Calculated properties

Ag2ZnSnTe4 in I-4 by r2SCAN+rVV10 => mass per unit volume 5.98 g/cm^3, E$_{compound}$ − E$_{competing}$ phases 18 meV per atom, atomization energy per atom 2.92 eV per atom